Computed values

crystal & method & remark & result \\
\hline
gas-phase reaction Te(NEtMe)2 + H2O → Te(NEtMe)(OH) + HNEtMe & PBE0-D3(BJ) & not checked against measurements & reaction enthalpy at 298 K 6.1 kJ mol⁻¹; reaction entropy at 298 K and 1 bar 41 J/(mol K) \\
the gas-phase reaction cyclo[C(CH3)CH2CH2CHCHCH] → cyclo[C(CH3)CH2CHCHCHCH] + H & r2SCAN-D4//PBE0-D3(BJ) & - & reaction enthalpy at 298 K 284.0 kJ mol⁻¹ \\
the gas-phase insertion Ti(CH3)Cl3 + SiH2 → Ti(SiH2Cl)(CH3)Cl2 & ωB97M-V//ωB97X-D3(BJ) & this method missed its lab check on transition metals' reaction enthalpies & enthalpy of reaction at 298 K -131.8 kJ mol⁻¹; reaction free energy ΔG at 100 °C and 1 bar -78.3 kJ mol⁻¹; reaction free energy ΔG at 200 °C and 1 bar -62.7 kJ mol⁻¹; reaction free energy ΔG at 300 °C and 1 bar -47.0 kJ mol⁻¹; reaction free energy ΔG at 400 °C and 1 bar -31.2 kJ mol⁻¹ \\
gas-phase reaction Sb(OEt)3 → SbH(OEt)2 + MeCHO & ωB97M-V//PBE0-D3(BJ) & not checked against measurements & reaction enthalpy at 298 K 118.7 kJ mol⁻¹; Gibbs free energy change of the reaction at 298 K and 1 bar 68 kJ mol⁻¹; Gibbs free energy change of the reaction at 500 K and 1 bar 31 kJ mol⁻¹; Gibbs free energy change of the reaction at 700 K and 1 bar -6 kJ mol⁻¹ \\